Within HSE, Si on Ga's site next to a vacancy of Ga in zinc-blende GaAs (space group F-43m) (charge 0, spin 1, about C1 symmetry, nucleus: As with 3 Ga at 2.45 to 2.46 Å, with the most spin) (remark: the ground state is unsure; the isotropic part lacks core polarization; in a test radical the isotropic part was over 25% off the all-electron value) is found to have a ⁷⁵As A-tensor principal value closest to zero of 52.0 MHz, a principal HFCC A(⁷⁵As), intermediate in magnitude of 56.5 MHz and a largest-magnitude principal value of the ⁷⁵As hyperfine tensor of 326 MHz.